Crystal  Symmetry  Case  Method  Remark  Result
Sn5SSe3Te  R3m  -  vdW-DF-C09  -  calculated VBM–CBM gap 0.29 eV
Ag5In  P-62m  -  r²SCAN  -  lowest ω_opt(Γ) (< 0 if imaginary) 65.49 cm-1
MgGeP2O8  C2/m  -  WC  doubtful: it includes the strain energy of another functional's geometry  formation enthalpy -2.15 eV atom⁻¹
PbSc2SnO6  R3  -  r²SCAN  -  calculated VBM–CBM gap 2.81 eV
Ba2CuNiO4  C2/m  -3% biaxial strain in the (001) plane  LDA+U  -  highest spin magnetic moment among all atomic sites 0.575 μ_B
YZr3  Pmm2  -  rMS-RPBEl  -  volume per atom 25.4 Å³/atom
BeCdSi2As4  I-4  -  DFT-LDA  -  lowest ω_opt(Γ) (< 0 if imaginary) 73.53 cm-1
AgCd2GaTe4  I-42m  +1% biaxial strain in the (001) plane  r²SCAN  -  E_strained − E_unstrained 0.858 meV/atom; average in-plane normal stress (+ tensile, − compressive) 0.412 GPa
Y6In2GaP3  C2/m  +1% biaxial strain in the (010) plane, other dimensions held  PET-OMat-S (machine-learned potential)  without LO-TO splitting  highest-frequency Γ mode without LO–TO splitting 299 cm-1
NaCaP  F-43m  -  r2SCAN+D3(BJ)  -  volume per atom 25.2 Å³/atom
caesium hexachloroplumbate(IV) (Cs2PbCl6)  P-3m1  -  PBEsol+SOC  -  calculated VBM–CBM gap 1.52 eV
NaBa4CuC2O10  I-42m  -  PET-OMAD-S (machine-learned potential)  -  volume per atom 14.4 Å³/atom
Ba2V3O9  P2_1  +0.5% biaxial strain in the (001) plane  r2SCAN+rVV10  -  highest spin magnetic moment among all atomic sites 0.767 μ_B; E_strained − E_unstrained 0.285 meV/atom; average in-plane normal stress (+ tensile, − compressive) 0.653 GPa
Cu3AlGa2O6  C2/m  -  GGA-PBEsol  -  bulk modulus K 172 GPa
W2Ti2S7Se  P3m1  +3% biaxial strain in the (0001) plane  GFN1-xTB (tight binding)  doubtful: it relaxed to a cell whose proportions differ from the given one's by over 8%; without LO-TO splitting  highest-frequency Γ mode without LO–TO splitting 414 cm-1
YbCu2Si2  I4/mmm  -  MACE-MPA-0 (machine-learned potential)  -  formation enthalpy -0.48 eV atom⁻¹
BeCd2S3  Cmc2_1  -  r²SCAN  -  static ε_r 9.0
FrScTe2  P63/mmc  -  HSE  -  crystal density 5.906 g/cm³; average nearest-neighbor distance 3.187 Å; lattice parameter a 4.359 Å; c 17.88 Å; mean distance d_avg of the 6 nearest atoms from the Sc site 2.972 Å
MgAg2SiSe4  Pmn2_1  -  PET-MAD-S 1.6 (machine-learned potential)  -  bulk modulus K 47 GPa
HfTeH2  Pmn2_1  -  GGA-PBEsol  -  lowest ω_opt(Γ) (< 0 if imaginary) 83.16 cm-1
CdHfZn4  P6/mmm  -  PET-OMAD-S (machine-learned potential)  -  C44 19.86 GPa; Hill-averaged Poisson ratio 0.314; polycrystalline longitudinal sound velocity 3.857 km/s; polycrystalline shear wave velocity 2.009 km/s; Debye temperature (elastic) 264.1 K
Sc2AgAl  Cmcm  on the lattice of Sc2AgZn  HSE  -  mean density of states in a window of roughly ±0.2 eV centred on E_F 0.500 states/eV per atom
Al2RuGa3  R-3m  -  PET-OMat-S (machine-learned potential)  without LO-TO splitting  highest-frequency Γ mode without LO–TO splitting 336 cm-1
BaSn2O3  C2/c  -  GGA-PBEsol  -  m_h* (harmonic average over directions) 0.726 m₀; shear modulus (VRH average) 18.22 GPa; polycrystalline Young's modulus (Hill) 47.98 GPa; Hill-averaged Poisson ratio 0.317; polycrystalline longitudinal sound velocity 3.431 km/s
CuPO2  I-42d  on the lattice of CuBO2  r2SCAN+D3(BJ)-ATM  -  mean density of states in a window of roughly ±0.2 eV centred on E_F 0.353 states/eV per atom
RuRhPtAl3  Amm2  +3% biaxial strain in the (001) plane  HSE  -  mean density of states in a window of roughly ±0.2 eV centred on E_F 0.169 states/eV per atom; E_strained − E_unstrained 27.54 meV/atom; average in-plane normal stress (+ tensile, − compressive) 10.34 GPa
YRuIn5  P4/mmm  -  PET-MAD-S 1.6 (machine-learned potential)  -  volume per atom 22.9 Å³/atom
wolframite-type nickel(II) molybdate  -  +1% biaxial strain in the (010) plane  HSE  not the ground state  lowest ω_opt(Γ) (< 0 if imaginary) 94.92 cm-1
ordered Cd0.6Mg0.4Se  R3m  +2.4% shear strain between [1-100] and [11-20]  r²SCAN  -  E_strained − E_unstrained 0.936 meV/atom; tangential stress 0.449 GPa
ZrCdGa2  P4/mmm  at 1.5 GPa  GGA-PBEsol  without LO-TO splitting  highest-frequency Γ mode without LO–TO splitting 222 cm-1
Li2LaYTe4  P2/m  -  r²SCAN  -  average bond length from Li to its 6 closest atoms 3.099 Å
MoPtZn  P4mm  -  HSE  -  mean density of states in a window of roughly ±0.2 eV centred on E_F 0.397 states/eV per atom; shear modulus (VRH average) 100.8 GPa; polycrystalline Young's modulus (Hill) 254.9 GPa; C11 465.1 GPa; C12 26.96 GPa; C13 117.3 GPa